Pb2C (Imma) / PBEsol / density: 9.850 g/cm³ / mean distance to the nearest neighbour: 2.236 Å / lattice constant a: 2.836 Å / lattice constant b: 13.47 Å / lattice constant c: 7.526 Å / mean distance from the Pb site to its first shell of neighbours: 2.604 Å
Ge2TiO6 (I4/mmm) / PBEsol / density: 5.857 g/cm³ / mean distance to the nearest neighbour: 2.066 Å / lattice constant a: 3.381 Å / lattice constant c: 14.34 Å / mean distance from the Ge site to its 8 nearest neighbours: 2.066 Å